First-principles data

InBiSb<sub>2</sub>S<sub>3</sub>Te<sub>3</sub> (Cm), Cm-ordered, unlike-pair fraction 100% / r2SCAN+D3(BJ) / calculated energy gap: 0.61 eV
copper cobalt tin selenide CuCoSnSe<sub>4</sub> (Imma) / PBEsol+DMFT / calculated energy gap: 0.00 eV
indium vanadium oxide InVO<sub>4</sub> (Cmcm) / r2SCAN+rVV10 / calculated energy gap: 3.68 eV
C2N2O6S2 (C2/c) / HSE06+D3(BJ) / calculated energy gap: 5.38 eV
Ru2Ni3Al3Si2 (Amm2), +2% biaxial strain in the (001) plane / PBEsol+DMFT / calculated energy gap: 0.00 eV
C<sub>8</sub>H<sub>12</sub>P<sub>4</sub> (P-1), at a pressure of 3 GPa / HSE06+D3(BJ) / calculated energy gap: 2.68 eV
In<sub>3</sub>GaTeSe<sub>2</sub>S (P2/m), sheared by +1.5% between the [100] and [010] axes / M06-SX / calculated energy gap: 1.33 eV
wurtzstannite CZGeS, uniaxially strained by -1.6% along [010] / HSEsol / calculated energy gap: 1.75 eV [expt.: unstrained Cu2ZnGeS4 (wurtz-stannite, Pmn21): band gap = 2.25 eV (direct)]
rubidium lithium tungsten oxide RbLiWO<sub>4</sub> (P6<sub>3</sub>) / hybrid DFT (HSE06) / calculated energy gap: 6.23 eV
magnesium vanadium nitride MgV<sub>3</sub>N (Pm-3m) / TPSS / calculated energy gap: 0.00 eV
hafnium tin platinum selenide HfSnPtSe<sub>6</sub> (P3m1) / HSE03 / calculated energy gap: 0.49 eV
P<sub>4</sub>Ta<sub>2</sub>O<sub>11</sub> (P-1) / vdW-DF-cx / calculated energy gap: 2.17 eV
polar orthorhombic ZrO<sub>2</sub> / DD-RSH-CAM / calculated energy gap: 6.47 eV [expt.: ZrO2 (phase not stated): band gap = 5.8 eV (gate oxide)]
LaCuO3 (R-3c), -1% biaxial strain in the (0001) plane / hybrid DFT (HSE06) / calculated energy gap: 0.00 eV
calcium copper selenide CaCu<sub>2</sub>Se<sub>4</sub> (I4<sub>1</sub>/a), at a pressure of 1 GPa / hybrid DFT (HSE06) / calculated energy gap: 0.00 eV
lanthanum copper titanium sulfide La<sub>3</sub>CuTiS<sub>7</sub> (P6<sub>3</sub>) / sX-LDA / calculated energy gap: 2.45 eV